Simulation summary

Formula; System; Method; Remark; C_Q(¹¹⁵In) [MHz]
amorphous InGaZnO4 (cooled at 3 K/ps); In atom (bonded to 5 O at 2.04 to 2.43 Å), defect-free, quenched sample 2; r2SCAN with semicore states; "such values missed their lab check, which had only other elements; a learned potential made the glass"; 231